First-principles data

We ran DFT-PBEsol on chalcopyrite ZnSnP2 (I-42d) (+1.5% uniaxial strain along [110]) and found that its calculated band gap is 0.73 eV. In the lab, unstrained ZnSnP2 (chalcopyrite, I-42d) shows a band gap of 1.45 eV.
We ran DFT-HSE06 on hexagonal MgB2 (+4.5% shear strain between [1-100] and [11-20]) and found that its calculated band gap is 0.00 eV. As measured, unstrained MgB2 (P6/mmm) has a band gap of 0 eV (a metal, no gap).
We ran vdW-DF2 on InNaRb2I4 (P2/m) and found that its calculated band gap is 2.79 eV.
When AlAuHf (F-43m) is calculated with DD-r2SCANH, the calculated band gap is 0.99 eV.